Simulation summary

Within DFT-HSE06, NbZr3Ti2N6 (space group P-3m1) is found to have a theoretical bandgap of 0.00 eV.
Within DFT-r2SCAN, In2Al2N3Sb (space group Pm) ((100)-plane biaxial strain: -1.5%) is found to have a volume per atom of 16.3 Å3/atom.
Ca2Ga3Al (space group Cm) was studied in PET-OMAD-S (machine-learned potential), where its lowest q = 0 optical phonon frequency ν_opt (minus sign if imaginary) equals 90.64 cm^-1.
CaYCuAl (space group F-43m) was studied in r2SCAN+rVV10, where its volume per atom equals 22.9 Å3/atom.
Na2CaGeCl6 (space group R3) was studied in DFT-HSE06, where its theoretical bandgap equals 5.08 eV.
Within rev-vdW-DF2, Sr2CdCl6 (space group P-31m) (at 1.5 GPa) (remark: without LO-TO splitting) is found to have an ω_max(Γ) of 213 cm^-1.
Within DFT-r2SCAN, MgAl2O4 (space group R3m) is found to have a formation energy per atom of -3.21 eV/atom. As measured, MgAl2O4 (spinel, Fd-3m) has a formation enthalpy of -2288 kJ/mol (298 K).
Within PET-OMAD-S (machine-learned potential), MgSc2Ir (space group Fm-3m) is found to have a formation energy per atom of -0.56 eV/atom.
Within DFT-PBEsol, BeO (space group F-43m) ((001)-plane biaxial strain: +1.5%) (remark: without LO-TO splitting) is found to have an ω_max(Γ) of 701 cm^-1. When unstrained BeO (bromellite, P63mc) is measured, the highest zone-centre phonon is 1097 cm⁻¹ (Raman).
Within AM05, Y3ScGe4 (space group Cm) is found to have a volume per atom of 21.3 Å3/atom.
GaBiSSe3 (space group P1) was studied in DFT-PBEsol, where its electron effective mass equals 0.33 mₑ.
Sn2BiSbTe5 (space group R3m) was studied in rVV10, where its single-crystal elastic constant C44 equals 9.94 GPa and its ν (Hill average) equals 0.321.
Within DFT-PBEsol, NbS (space group P-6m2) (+1% biaxial strain in the (10-10) plane) is found to have a D(E) averaged from about 0.2 eV below to about 0.2 eV above EF of 0.614 states/eV per atom, an average vF of 5.773 10⁵ m/s, a strain energy of 3.131 meV atom⁻¹ and an average in-plane stress (σxx + σyy)/2 (tensile > 0) of 3.632 GPa.
Hf2AlC (space group R3m) (on the lattice of Hf2GaC) was studied in PET-OMAD-S (machine-learned potential) (remark: without LO-TO splitting), where its ω_max(Γ) equals 607 cm^-1.
Within DFT-r2SCAN, SrPdIn (space group P-6m2) is found to have a D(E) averaged from about 0.2 eV below to about 0.2 eV above EF of 0.630 states/eV per atom, an average vF of 5.936 10⁵ m/s, a Drude ħω_p (rms average over x, y and z) of 5.480 eV, an intraband plasma frequency ωp (E ∥ ab) of 5.903 eV, an intraband plasma frequency ωp (E ∥ c) of 4.516 eV and a direction-averaged ρλ of 12.69 10⁻¹⁶ Ω m².
Au3Cu (space group Pm-3m) was studied in optB86b-vdW (remark: doubtful), where its D(E) averaged from about 0.2 eV below to about 0.2 eV above EF equals 0.331 states/eV per atom.